Computed values

Sr$_2$LaRh$_9$ (space group No. 166)
functional: r2SCAN meta-GGA
shear modulus of elasticity: 45.6 GPa
E: 123 GPa
Poisson ratio (ν): 0.35
calculated density: 9.43 g/cc
bulk modulus −V(∂P/∂V): 137 GPa
universal elastic anisotropy index: 0.84